Compound	Space group	Method	Remark	Mixing energy relative to YCo5 and YIr5 in the P6/mmm structure [meV per atom]
hexagonal YCo3Ir2	P6/mmm	LDA	doubtful: it includes the strain energy of another functional's geometry	20.22